Relaxed structures from a DFT study of interstitial F at the C core of the Lomer edge dislocation in SiC (F-43m)

They can include metastable forms and reference structures, such as a clean host or a free molecule. Learned potentials proposed many of the starting structures, and made any amorphous part.

The defect in the dipole's cell (C280FSi280, charge +1), relaxed in r2SCAN:
561
Lattice="15.3561 -15.482 -1.5404 15.3562 15.482 1.5401 0 0 12.3218" pbc="T T T"
Si 15.323 -13.817 -0.001
C 16.974 -12.723 -0.002
C 13.922 -12.649 -0.003
Si 15.751 -9.397 -0.003
Si 18.83 -9.44 -0.004
Si 12.739 -9.323 -0.003
Si 9.728 -9.212 -0.003
C 20.43 -8.353 -0.004
C 14.276 -8.267 -0.004
C 17.313 -8.304 -0.004
C 8.186 -8.198 -0.003
C 11.27 -8.21 -0.003
Si 6.647 -5.163 -0.002
Si 9.724 -5.163 -0.003
Si 12.732 -5.074 -0.004
Si 15.728 -4.99 -0.004
Si 18.818 -4.951 -0.006
Si 21.97 -4.872 0.001
Si 25.116 -4.872 0.002
C 8.186 -4.178 -0.003
C 5.177 -4.059 -0.001
C 11.195 -4.059 -0.004
C 14.159 -3.904 -0.004
C 17.207 -3.858 -0.004
C 20.327 -3.795 -0.008
C 26.758 -3.796 -0.005
C 23.543 -3.686 0.007
Si 7.035 -1.041 -0.002
Si 9.335 -1.04 -0.003
Si 4.183 -0.674 -0.001
Si 12.187 -0.673 -0.004
Si 1.135 -0.579 -0.001
Si 15.236 -0.578 -0.004
Si 18.34 -0.513 -0.003
Si 28.745 -0.513 0
Si 21.518 -0.37 -0.008
Si 25.568 -0.37 -0.005
C 15.08 -14.9 1.539
Si 14.08 -11.565 1.538
Si 17.129 -11.629 1.538
C 18.762 -10.559 1.537
C 15.667 -10.489 1.537
C 12.677 -10.377 1.537
Si 8.186 -7.186 1.538
Si 11.271 -7.19 1.537
Si 14.287 -7.199 1.537
Si 17.326 -7.192 1.537
Si 20.435 -7.203 1.535
Si 23.543 -7.205 1.536
C 6.639 -6.178 1.538
C 9.733 -6.178 1.537
C 12.776 -6.12 1.536
C 15.784 -6.082 1.536
C 18.862 -6.075 1.536
C 21.981 -6.042 1.534
Si 8.185 -3.175 1.538
Si 5.25 -3.018 1.539
Si 11.12 -3.018 1.537
Si 14.03 -2.82 1.536
Si 17.079 -2.757 1.537
Si 20.224 -2.666 1.527
Si 26.862 -2.666 1.53
C 6.77 -2.049 1.538
C 9.601 -2.048 1.537
C 3.935 -1.755 1.539
C 12.437 -1.754 1.537
C 15.449 -1.664 1.536
C 18.531 -1.606 1.536
C 28.554 -1.607 1.539
C 21.683 -1.479 1.496
C 25.402 -1.479 1.498
Si 6.242 1.441 1.538
Si 10.129 1.441 1.537
Si 3.057 1.603 1.538
Si 13.314 1.603 1.537
Si 16.405 1.666 1.536
Si 19.426 1.757 1.538
Si 27.659 1.758 1.541
Si 22.253 2.081 1.537
Si 24.834 2.082 1.539
C 8.187 2.411 1.538
C 4.784 2.657 1.538
C 11.588 2.657 1.537
C 14.755 2.759 1.537
C 17.808 2.833 1.536
C 20.7 3.045 1.535
C 26.387 3.046 1.535
C 23.543 3.325 1.531
Si 6.623 5.949 1.537
Si 9.75 5.95 1.537
Si 12.898 6.042 1.537
Si 15.978 6.085 1.538
Si 18.99 6.159 1.537
Si 22 6.27 1.537
C 8.187 7.111 1.536
C 11.299 7.128 1.536
C 14.416 7.177 1.538
C 17.453 7.215 1.538
C 20.459 7.272 1.538
Si 18.995 10.408 1.538
Si 12.912 10.531 1.537
Si 16 10.492 1.538
C 14.521 11.623 1.539
C 17.569 11.577 1.539
Si 23.544 -2.505 1.591
Si 15.323 -13.817 3.079
C 16.974 -12.723 3.078
C 13.922 -12.649 3.079
Si 15.751 -9.397 3.078
Si 18.831 -9.44 3.078
Si 12.739 -9.323 3.078
Si 9.728 -9.212 3.079
C 20.43 -8.352 3.078
C 14.276 -8.267 3.077
C 17.313 -8.304 3.077
C 8.186 -8.198 3.078
C 11.27 -8.21 3.078
Si 6.647 -5.163 3.078
Si 9.724 -5.163 3.078
Si 12.732 -5.074 3.077
Si 15.727 -4.99 3.077
Si 18.82 -4.947 3.077
Si 21.972 -4.891 3.077
Si 25.114 -4.891 3.078
C 8.186 -4.178 3.078
C 5.177 -4.059 3.079
C 11.195 -4.059 3.077
C 14.158 -3.904 3.077
C 17.205 -3.858 3.076
C 20.329 -3.788 3.077
C 23.543 -3.763 3.078
C 26.756 -3.788 3.079
F 23.542 -1.288 3.078
Si 7.035 -1.041 3.078
Si 9.335 -1.041 3.077
Si 4.185 -0.674 3.079
Si 12.185 -0.673 3.077
Si 1.138 -0.579 3.079
Si 15.233 -0.578 3.076
Si 18.339 -0.512 3.076
Si 28.746 -0.512 3.079
Si 21.548 -0.38 3.077
Si 25.54 -0.379 3.079
C 5.904 0.381 3.079
C 10.468 0.381 3.077
C 2.808 0.52 3.079
C 13.564 0.521 3.077
C 16.648 0.582 3.077
C 19.74 0.684 3.077
C 27.346 0.684 3.079
C 22.716 1.097 3.077
C 24.371 1.097 3.079
Si 8.186 3.583 3.078
Si 4.912 3.765 3.078
Si 11.461 3.765 3.078
Si 14.599 3.853 3.077
Si 17.649 3.918 3.077
Si 20.605 4.092 3.077
Si 26.481 4.093 3.079
Si 23.543 4.28 3.078
C 6.597 4.785 3.078
C 9.776 4.785 3.078
C 12.967 4.922 3.078
C 16.062 4.992 3.078
C 19.053 5.104 3.078
C 22.011 5.266 3.078
C 25.074 5.266 3.078
Si 11.294 8.279 3.076
Si 14.403 8.29 3.079
Si 17.441 8.284 3.078
Si 20.456 8.293 3.078
C 9.748 9.439 3.075
C 12.866 9.406 3.079
C 15.945 9.399 3.079
C 18.952 9.362 3.079
Si 14.649 12.725 3.08
Si 17.697 12.661 3.079
C 16.279 13.817 3.079
C 15.077 -14.901 4.619
Si 14.08 -11.564 4.619
Si 17.129 -11.629 4.619
C 18.762 -10.559 4.618
C 15.667 -10.489 4.618
C 12.677 -10.377 4.619
Si 8.186 -7.185 4.618
Si 11.272 -7.19 4.618
Si 14.287 -7.199 4.618
Si 17.326 -7.192 4.617
Si 20.435 -7.203 4.62
Si 23.543 -7.205 4.62
C 6.639 -6.178 4.619
C 9.733 -6.178 4.618
C 12.776 -6.12 4.617
C 15.784 -6.082 4.617
C 18.862 -6.075 4.617
C 21.981 -6.042 4.621
Si 8.186 -3.175 4.618
Si 5.25 -3.018 4.619
Si 11.12 -3.017 4.617
Si 14.03 -2.82 4.617
Si 17.079 -2.757 4.616
Si 20.224 -2.666 4.626
Si 26.862 -2.666 4.628
Si 23.544 -2.505 4.565
C 6.77 -2.049 4.619
C 9.602 -2.048 4.617
C 3.935 -1.755 4.619
C 12.437 -1.754 4.617
C 15.449 -1.664 4.617
C 18.531 -1.606 4.617
C 28.554 -1.607 4.619
Si 6.242 1.441 4.619
Si 10.129 1.441 4.618
Si 3.057 1.603 4.619
Si 13.314 1.604 4.617
Si 16.404 1.666 4.616
Si 19.426 1.757 4.615
Si 27.659 1.758 4.617
Si 22.253 2.081 4.616
Si 24.834 2.082 4.619
C 8.187 2.411 4.618
C 4.784 2.657 4.619
C 11.588 2.657 4.618
C 14.755 2.759 4.618
C 17.808 2.833 4.619
C 20.7 3.046 4.62
C 26.387 3.046 4.621
C 23.543 3.325 4.624
Si 6.623 5.95 4.618
Si 9.75 5.95 4.618
Si 12.898 6.042 4.618
Si 15.978 6.085 4.618
Si 18.99 6.159 4.618
Si 22 6.27 4.618
C 8.186 7.112 4.618
C 11.299 7.129 4.619
C 14.416 7.177 4.619
C 17.453 7.215 4.619
C 20.459 7.272 4.619
Si 18.996 10.408 4.619
Si 12.909 10.535 4.619
Si 16.001 10.492 4.619
C 14.523 11.623 4.62
C 17.57 11.577 4.619
C 21.683 -1.479 4.658
C 25.402 -1.479 4.659
C 23.543 -3.686 6.149
Si 15.321 -13.818 6.16
C 16.972 -12.723 6.159
C 13.92 -12.65 6.16
Si 15.751 -9.397 6.158
Si 18.83 -9.44 6.159
Si 12.739 -9.323 6.159
Si 9.728 -9.21 6.16
C 20.43 -8.353 6.159
C 14.276 -8.266 6.158
C 17.313 -8.304 6.158
C 8.186 -8.196 6.159
C 11.27 -8.209 6.159
Si 6.647 -5.162 6.159
Si 9.724 -5.163 6.158
Si 12.732 -5.074 6.157
Si 15.728 -4.989 6.157
Si 18.818 -4.951 6.159
Si 21.97 -4.872 6.154
Si 25.116 -4.872 6.155
C 8.186 -4.178 6.158
C 5.176 -4.059 6.159
C 11.195 -4.059 6.157
C 14.159 -3.904 6.157
C 17.207 -3.858 6.157
C 20.327 -3.795 6.161
C 26.758 -3.796 6.163
Si 7.035 -1.041 6.159
Si 9.335 -1.04 6.158
Si 4.183 -0.674 6.159
Si 12.187 -0.673 6.157
Si 1.135 -0.579 6.16
Si 15.236 -0.578 6.157
Si 18.34 -0.513 6.156
Si 28.745 -0.513 6.159
Si 21.518 -0.37 6.161
Si 25.568 -0.37 6.163
C 5.903 0.381 6.159
C 10.469 0.381 6.158
C 2.806 0.52 6.159
C 13.566 0.52 6.158
C 16.652 0.582 6.158
C 19.743 0.683 6.162
C 27.342 0.683 6.164
C 22.724 1.06 6.154
C 24.362 1.06 6.156
Si 8.186 3.583 6.159
Si 4.911 3.765 6.159
Si 11.461 3.765 6.158
Si 14.599 3.853 6.158
Si 17.649 3.918 6.158
Si 20.605 4.094 6.158
Si 26.481 4.094 6.16
Si 23.543 4.284 6.161
C 6.597 4.785 6.159
C 9.776 4.785 6.159
C 12.967 4.922 6.159
C 16.062 4.993 6.159
C 19.053 5.105 6.16
C 22.011 5.268 6.16
C 25.075 5.268 6.161
Si 11.294 8.279 6.161
Si 14.403 8.29 6.159
Si 17.441 8.284 6.159
Si 20.456 8.293 6.159
C 9.748 9.44 6.162
C 12.866 9.406 6.16
C 15.944 9.399 6.16
C 18.952 9.362 6.16
Si 14.649 12.725 6.159
Si 17.697 12.661 6.159
C 16.279 13.817 6.159
C 15.072 -14.902 7.7
Si 14.079 -11.564 7.699
Si 17.128 -11.63 7.699
C 18.761 -10.56 7.699
C 15.666 -10.489 7.698
C 12.676 -10.378 7.698
Si 8.186 -7.184 7.699
Si 11.272 -7.188 7.699
Si 14.288 -7.198 7.698
Si 17.325 -7.193 7.698
Si 20.437 -7.201 7.698
Si 23.543 -7.202 7.698
C 6.639 -6.177 7.699
C 9.734 -6.177 7.698
C 12.777 -6.119 7.698
C 15.785 -6.082 7.698
C 18.863 -6.076 7.699
C 21.986 -6.033 7.698
Si 8.185 -3.175 7.699
Si 5.249 -3.017 7.7
Si 11.122 -3.017 7.698
Si 14.034 -2.82 7.697
Si 17.09 -2.758 7.696
Si 20.252 -2.669 7.696
Si 26.834 -2.669 7.699
Si 23.544 -2.542 7.687
C 6.769 -2.049 7.699
C 9.602 -2.048 7.698
C 3.932 -1.755 7.7
C 12.44 -1.754 7.697
C 15.457 -1.665 7.697
C 18.551 -1.607 7.697
C 28.534 -1.608 7.699
C 21.763 -1.477 7.701
C 25.323 -1.477 7.703
Si 6.241 1.44 7.699
Si 10.13 1.441 7.698
Si 3.055 1.602 7.7
Si 13.316 1.603 7.698
Si 16.406 1.665 7.697
Si 19.427 1.758 7.698
Si 27.658 1.758 7.701
Si 22.254 2.072 7.694
Si 24.833 2.073 7.697
C 8.187 2.411 7.699
C 4.783 2.657 7.699
C 11.589 2.656 7.698
C 14.757 2.758 7.699
C 17.81 2.832 7.699
C 20.703 3.042 7.699
C 26.383 3.043 7.699
C 23.543 3.316 7.698
Si 6.623 5.949 7.699
Si 9.75 5.95 7.699
Si 12.898 6.042 7.7
Si 15.978 6.086 7.699
Si 18.99 6.16 7.699
Si 22 6.272 7.699
C 8.186 7.111 7.7
C 11.299 7.128 7.7
C 14.416 7.177 7.7
C 17.453 7.215 7.7
C 20.459 7.273 7.7
Si 18.995 10.408 7.699
Si 12.912 10.531 7.701
Si 16 10.492 7.7
C 14.521 11.623 7.7
C 17.569 11.577 7.7
Si 15.321 -13.818 9.24
C 16.972 -12.724 9.239
C 13.92 -12.65 9.238
Si 15.75 -9.397 9.238
Si 18.831 -9.44 9.238
Si 12.739 -9.323 9.239
Si 9.728 -9.21 9.238
C 20.431 -8.352 9.238
C 14.276 -8.266 9.237
C 17.312 -8.305 9.238
C 8.186 -8.196 9.238
C 11.27 -8.209 9.238
Si 6.647 -5.162 9.239
Si 9.724 -5.162 9.239
Si 12.733 -5.073 9.238
Si 15.73 -4.989 9.238
Si 18.82 -4.949 9.238
Si 21.968 -4.878 9.238
Si 25.118 -4.878 9.239
C 8.186 -4.177 9.239
C 5.176 -4.059 9.24
C 11.196 -4.059 9.238
C 14.161 -3.904 9.238
C 17.211 -3.857 9.237
C 20.335 -3.79 9.238
C 26.75 -3.79 9.24
C 23.543 -3.688 9.239
Si 7.035 -1.041 9.239
Si 9.336 -1.04 9.238
Si 4.182 -0.674 9.24
Si 12.188 -0.673 9.238
Si 1.131 -0.58 9.24
Si 15.239 -0.579 9.237
Si 18.347 -0.515 9.237
Si 28.737 -0.516 9.24
Si 21.545 -0.373 9.237
Si 25.542 -0.373 9.24
C 5.902 0.38 9.239
C 10.47 0.38 9.238
C 2.803 0.519 9.24
C 13.568 0.519 9.238
C 16.656 0.58 9.238
C 19.753 0.676 9.238
C 27.332 0.676 9.24
C 22.728 1.064 9.238
C 24.359 1.064 9.239
Si 8.186 3.583 9.239
Si 4.911 3.765 9.239
Si 11.461 3.765 9.239
Si 14.6 3.853 9.239
Si 17.649 3.918 9.238
Si 20.607 4.092 9.238
Si 26.479 4.093 9.239
Si 23.543 4.278 9.239
C 6.597 4.785 9.239
C 9.776 4.785 9.239
C 12.968 4.921 9.239
C 16.063 4.992 9.239
C 19.054 5.104 9.239
C 22.013 5.266 9.239
C 25.073 5.266 9.239
Si 11.293 8.281 9.239
Si 14.403 8.289 9.24
Si 17.441 8.284 9.24
Si 20.456 8.294 9.239
C 9.743 9.449 9.239
C 12.866 9.405 9.241
C 15.944 9.399 9.24
C 18.951 9.363 9.24
Si 14.638 12.724 9.24
Si 17.693 12.661 9.24
C 16.271 13.816 9.24
C 15.077 -14.901 10.78
Si 14.08 -11.564 10.779
Si 17.129 -11.63 10.779
C 18.761 -10.56 10.778
C 15.666 -10.489 10.778
C 12.677 -10.377 10.777
Si 8.186 -7.185 10.779
Si 11.272 -7.189 10.779
Si 14.287 -7.198 10.778
Si 17.325 -7.193 10.777
Si 20.437 -7.201 10.778
Si 23.543 -7.202 10.779
C 6.639 -6.178 10.779
C 9.733 -6.178 10.779
C 12.777 -6.119 10.778
C 15.785 -6.082 10.777
C 18.863 -6.076 10.776
C 21.986 -6.033 10.779
Si 8.185 -3.175 10.779
Si 5.249 -3.017 10.78
Si 11.122 -3.017 10.778
Si 14.034 -2.82 10.778
Si 17.09 -2.758 10.778
Si 20.252 -2.669 10.779
Si 26.834 -2.669 10.781
Si 23.544 -2.542 10.79
C 6.769 -2.049 10.78
C 9.602 -2.048 10.778
C 3.932 -1.755 10.78
C 12.44 -1.754 10.778
C 15.457 -1.665 10.778
C 18.551 -1.607 10.778
C 28.534 -1.608 10.781
C 21.763 -1.477 10.775
C 25.323 -1.477 10.776
Si 6.241 1.44 10.779
Si 10.13 1.441 10.778
Si 3.055 1.602 10.78
Si 13.316 1.603 10.778
Si 16.407 1.665 10.777
Si 19.427 1.758 10.777
Si 27.658 1.758 10.779
Si 22.254 2.072 10.78
Si 24.833 2.073 10.783
C 8.187 2.411 10.779
C 4.783 2.657 10.779
C 11.589 2.656 10.779
C 14.757 2.758 10.778
C 17.81 2.832 10.777
C 20.703 3.042 10.778
C 26.383 3.043 10.779
C 23.543 3.316 10.779
Si 6.623 5.95 10.779
Si 9.75 5.95 10.779
Si 12.898 6.042 10.779
Si 15.978 6.085 10.779
Si 18.99 6.16 10.778
Si 22 6.272 10.778
C 8.187 7.113 10.779
C 11.298 7.13 10.779
C 14.416 7.176 10.78
C 17.453 7.215 10.78
C 20.459 7.273 10.779
Si 18.994 10.409 10.78
Si 12.91 10.533 10.78
Si 15.998 10.493 10.78
C 14.518 11.624 10.781
C 17.567 11.577 10.78
C 5.903 0.38 12.32
C 10.469 0.381 12.319
C 2.805 0.519 12.32
C 13.566 0.52 12.318
C 16.652 0.582 12.318
C 19.743 0.683 12.313
C 27.342 0.683 12.315
C 22.724 1.06 12.321
C 24.362 1.06 12.323
Si 8.186 3.583 12.319
Si 4.911 3.765 12.319
Si 11.461 3.765 12.319
Si 14.599 3.853 12.318
Si 17.649 3.918 12.318
Si 20.605 4.094 12.317
Si 26.481 4.094 12.319
Si 23.543 4.284 12.316
C 6.597 4.785 12.319
C 9.776 4.785 12.319
C 12.967 4.921 12.319
C 16.063 4.992 12.319
C 19.053 5.105 12.318
C 22.011 5.268 12.317
C 25.075 5.268 12.317
Si 11.293 8.281 12.32
Si 14.404 8.289 12.319
Si 17.441 8.284 12.32
Si 20.456 8.293 12.319
C 9.743 9.449 12.32
C 12.866 9.405 12.319
C 15.944 9.399 12.32
C 18.952 9.362 12.32
Si 14.638 12.724 12.321
Si 17.693 12.661 12.321
C 16.271 13.816 12.321
